DFT results

Sn2Te3 (space group R-3m, No. 166) by r2SCAN+rVV10 → free path beyond which half of the heat is carried at 300 K by the Boltzmann equation in r2SCAN 15.5 nm, share of the heat-carrying phonons' scattering that is by four-phonon collisions at 300 K by the Boltzmann equation in r2SCAN 7.8 %
(221) HfNi4As2 surface (space group P42/mnm, No. 136), without spin polarization by r2SCAN meta-GGA → surface energy 1.5 J/m²
L21 Fe2TiAl by r2SCAN meta-GGA → magnetic moment 0.3 μB per atom; vs expt.: Fe2TiAl (phase not stated): saturation moment per atom 0.0275 μB (4.2 K)
La8Ge5As (space group I-4, No. 82) by r2SCAN meta-GGA → volume 29 Å³ per atom
GeSb3Se6 (space group R3, No. 146) by rev-vdW-DF2 → magnetic moment 0.0 μB per atom
LiAuS (space group Fddd, No. 70) by BSE on r2SCAN → linear dichroism of the S K edge 0.12 Mb, depth of the S K edge's first peak under the conduction band by the Bethe-Salpeter equation -0.3 eV
AlSiO3 (space group P-31m, No. 162) by DD-RSH-CAM → calculated band gap 8.8 eV
Ba4TiNb9O18 (space group P4/mmm, No. 123) by G0W0@r2SCAN → narrowing of the bands at the Fermi level by G0W0 from r2SCAN 0.00 %, occupied bandwidth by G0W0 from r2SCAN 9.03 eV, quasiparticle weight Z at the Fermi level by G0W0 from r2SCAN 0.653